- the second transition state in the aqueous cleavage of the Si-O bond of SiF2-O in the ring SiF2O(SiH2O)3 (a cluster model of SiO2) by HF2⁻, 3 further explicit waters, etchant at 1 mol/L, associative path; at this point: Si-F forms and 2 H transfers: ωB97M-V/SMD//B3LYP-D4 Si-O Wiberg bond order (bond to the leaving group) 0.57, intrinsic atomic orbital charge on the central Si 1.96 e, intrinsic atomic orbital charge on the leaving O -1.00 e, Si-F Wiberg bond order (forming bond) 0.19
- aqueous Ga(OH)2(H2O)-NHGa(OH)2(H2O) + HBr reaction (Ga–N cleavage, GaN cluster model), reactants plus 3 explicit H2O, preformed etchant complex conc. 1 M, incoming group attaches to the metal first: ωB97M-V/SMD//B3LYP-D4 (remark: this method missed its lab check; includes the metal's uptake of water; the metal may hold too few waters; forms with a further bridge, which can be much lower, were left out) Gibbs energy of the reactant complex relative to the separated reactants (25 °C) -28.0 kJ/mol, Gibbs energy of the first transition state relative to the separated reactants (Ga-Br forms, 25 °C) -17.8 kJ/mol, Gibbs energy of the intermediate relative to the separated reactants (with the bond whole and a new group other than water on the metal, 25 °C) -46.0 kJ/mol, Gibbs energy of the second transition state relative to the separated reactants (Ga-N breaks, 25 °C) 10.8 kJ/mol, Gibbs energy of the product complex relative to the separated reactants (25 °C) -60.1 kJ/mol
- gaseous AlMe3(SMe2), name: (dimethyl sulfide)trimethylaluminium: r²SCAN-D4//ωB97X-D3(BJ) (remark: not checked against measurements) vertical ionization energy 8.49 eV, adiabatic ionization energy 7.70 eV, adiabatic electron affinity (the anion is in loosely held pieces) 0.48 eV, anion vertical detachment energy (the anion is in loosely held pieces) 3.23 eV
- gas-phase dissociative ionization e⁻ + Zr(tBu)Cl3 → ZrCl3⁺ + tBu + 2 e⁻: r²SCAN-D4//ωB97X-D3(BJ) (remark: not checked against measurements) thermochemical threshold energy at 0 K 10.20 eV
- amorphous In-Zn oxide (In:Zn = 1:1), In atom (bonded to 6 O; 2.70 Å from the defect) at an O vacancy (charge +2; the missing O was bonded to 2 In and 2 Zn; nearest metals Zn at 2.3 Å, In at 2.5 Å, In at 2.7 Å, Zn at 3.1 Å and Zn at 3.2 Å): r²SCAN (remark: not checked against measurements; a learned potential made the glass; without the cell's charged background, about 0.2 eV higher per unit of positive charge; with the core hole its sign may differ) initial-state In 1s binding-energy shift (relative to its element's mean in the defect-free film) 0.33 eV, initial-state In 1s binding-energy shift (relative to the same atom without the defect) 0.12 eV
- CH3⁺ + CH2 + 2e⁻ channel in electron ionization of gas-phase C2H5, parent molecule: ethyl radical: r²SCAN-D4//ωB97X-D3(BJ) (remark: not checked against measurements) thermochemical threshold energy at 0 K 14.18 eV
- rutile tin dioxide, Ta interstitial defect: r²SCAN with HSE06 band edges (remark: a lower state may be missing; spin-orbit coupling matters here, and is left out; less sure for a partly filled d or f shell; an unsure finite-size correction; the host's gap may be too narrow) transition level above valence band (+5/+3) 2.16 eV, transition level below conduction band (+5/+3) 0.69 eV
- NiAl(110) (clean surface), Si atom (bonded to 2 N and 2 C) of intact adsorbed SiMe2(NMe2)2, at a coverage of 1.08/nm²: RPBE ΔSCF on r²SCAN+rVV10 geometries (remark: its lab check passed, but had no case like this; the hole is probably overscreened in this small cell) core-level Si 2p3/2 binding energy (from the Fermi level, calibrated to one measured line) 102.20 eV
- an isolated pair of neutral N and Hf atoms, lowest electronic state found, spin-unrestricted: scalar-relativistic r²SCAN net number of unpaired spins (1.2 Å apart) 1, net number of unpaired spins (1.3 Å apart) 1, net number of unpaired spins (1.4 Å apart) 1, net number of unpaired spins (1.5 Å apart) 1
- gas-phase dissociation NbCl4(SMe) → NbCl3(SMe) + Cl: ωB97M-V//ωB97X-D3(BJ) (remark: not checked against measurements) bond dissociation energy at 0 K 2.80 eV
- amorphous Si3N4 with 4.3 NH2 and 4.3 NH per 100 Å² of surface, 1,3-dimethylimidazol-2-ylidene adsorbed, supercell area of 1.16 nm²: transition-state theory on rev-vdW-DF2//r²SCAN+rVV10 (remark: not checked against measurements; one patch of a glass that a learned potential made; the slab has a lower form) Arrhenius activation energy of molecular desorption (250 °C) 0.78 eV, log10 of the rate constant of molecular desorption in s⁻¹ (150 °C) 7.1, log10 of the rate constant of molecular desorption in s⁻¹ (250 °C) 8.9, log10 of the rate constant of molecular desorption in s⁻¹ (350 °C) 10.1, log10 of the rate constant of molecular desorption in s⁻¹ (450 °C) 10.9
- aluminum (#225), defect pair of interstitial oxygen and off-center fluorine substituting for aluminum, 108-atom host supercell: RPBE on rescaled r²SCAN geometries (remark: not checked against measurements; takes r2SCAN's k-mesh correction, which is too large for this functional; may include binding to the vacancy beside F; the interaction reaches far, so further shells and periodic images may matter; only an order of magnitude, with no vibrational entropy) log10 of the equilibrium pairing constant (the pairs' concentration over the product of the lone atoms', all per host atom, in dilute solution at 100 °C) 4.4, log10 of the equilibrium pairing constant (the pairs' concentration over the product of the lone atoms', all per host atom, in dilute solution at 400 °C) 2.8
- HfCp2Me2 adsorbed on Ru(0001), with a full layer of H in fcc hollows, adsorbed as the whole molecule, 0.99 per square nanometre: r²SCAN+rVV10 (remark: not checked against measurements) adsorption energy (negative if bound) -0.74 eV
- substitutional Ta on the Al site at the 180° domain wall lying in the (10-10) plane of wurtzite AlN, zigzag-type IDB*, defect charge state +2, defect coverage of one per 185 Å² of wall: r²SCAN+rVV10 (remark: not checked against measurements; uncorrected for its images' field, which can attract the wall) binding energy to the wall (positive if they attract) 0.107 eV, size of its energy difference between the two domains 0.000 eV
- amorphous Si2N2O with 1.7 NH2, 3.4 OH and 3.4 NH per nm², reaction O-H* + GeH4 → O-GeH3* + H2, 1.18 nm² cell: optB88-vdW//r²SCAN+rVV10 (remark: r2SCAN+rVV10 missed its lab check on barriers; its edge-sharing tetrahedra may be unusually reactive; one patch of a glass that a learned potential made; the slab has a lower form) activation barrier (from the adsorbed state) 1.47 eV, transition-state energy (relative to the separated reactants) 1.14 eV
- F at the coincidence interface of Ir(111) with Ti-terminated TiN(111), one solute atom per 1.02 nm², matched at 16:13 surface cells, rotated by 13.9°, TiN strained by 0.8% and 0.8%: PBEsol (remark: the same calculation in r2SCAN missed its lab check; an idealized interface, with no sites tried inside the TiN; the conductor would break within itself first) Rice-Wang change in the work of separation per solute atom (negative if embrittling) (solute on the TiN fracture surface) -4.41 eV
- the gas-phase protolysis PtCl2(CO)2 + (CH3)3CNH2 → Pt((CH3)3CNH)Cl(CO)2 + HCl: ωB97X-D3(BJ) reaction entropy at 298 K and 1 bar -32.1 J/(mol K), zero-point contribution to the reaction enthalpy -11.0 kJ/mol
- SiF3I(ads) → SiF3(ads) + I(ads) on hexagonal MoSi2(10-11) (Si termination): harmonic transition-state theory on RPBE//rev-vdW-DF2 log10 of the reaction probability per collision from the gas (300 °C) -10.9
- gaseous WF5(OtBu), name: (tert-butoxo)pentafluorotungsten: ωB97M-V//ωB97X-D3(BJ) (remark: not checked against measurements) vertical ionization energy 11.77 eV, vertical electron affinity 1.89 eV, adiabatic electron affinity 2.47 eV, anion vertical detachment energy 3.11 eV
- Zn-Zr co-doped h-BN-like AlN (25% Zn, 25% Zr of cation sites), constrained to be planar, zero stress, one Al24Zn12Zr12N48 special quasirandom structure (SQS): r²SCAN (remark: not checked against measurements) lattice constant a 3.458 Å, lattice constant c 4.434 Å
- oxygen vacancy near the a-HfO2/a-InGaZn4O7 interface, 2.9 Å into the amorphous InGaZn4O7 from interface 2, total charge 0, reaction: the O vacancy + H2 → 2 H on its cations: RPBE (remark: one path at one site in one model; not checked against measurements) energy of the transition state relative to the neutral site alone and H2 in the gas 1.62 eV, energy of the final state relative to the neutral site alone and H2 in the gas 0.45 eV
- Cl-covered Mo(110) at a coverage of 10.7 Cl atoms/nm², starting from the clean surface, cell area 0.84 nm²: rev-vdW-DF2//r²SCAN+rVV10 (remark: r2SCAN+rVV10 missed its lab check on level shifts) work function 5.37 eV, change in work function from the unmodified surface 0.60 eV
- a-InGaZnO (In:Ga:Zn = 5:1:3), In atom (neighbours O at 2.11, 2.11, 2.18, 2.22, 2.24 and 2.28 Å; nearest metal Zn at 3.13 Å; 4.56 Å from the defect) at interstitial H (charge 0; as H on metal; nearest metals Zn at 1.8 Å, In at 2.0 Å, In at 2.7 Å, Zn at 2.9 Å and Zn at 3.6 Å): r²SCAN (remark: a learned potential made the glass; the structure isn't a minimum in HSE06; this method's Ga and In couplings were 30 to 70% too small in two measured radicals; the isotropic part lacks core polarization; this form is never the stable one in HSE06) isotropic ¹¹⁵In hyperfine coupling -28.6 MHz, principal ¹¹⁵In hyperfine value (smallest in size) -20.8 MHz, principal ¹¹⁵In hyperfine value (middle in size) -32.0 MHz, principal ¹¹⁵In hyperfine value (largest in size) -33.1 MHz
- gas-phase dissociative electron attachment e⁻ + Bi(NMe2) → Bi⁻ + NMe2: r²SCAN-D4//ωB97X-D3(BJ) (remark: not checked against measurements; a ground state's spin is unsure) thermochemical threshold energy at 0 K 0.32 eV